Computed values

[rev-vdW-DF2] Si2BrF7 in P1: formation energy from the elements = -2.87 eV atom⁻¹
[r2SCAN+U] Ac2NiFeO6 in C2/m: maximum local moment m_max = 3.73 μ_B, volume magnetization μ_0M = 0.57 T, unsigned degree of spin polarisation at E_F = 100 %, energy change from FM to the most stable non-FM ordering = 32 meV per magnetic atom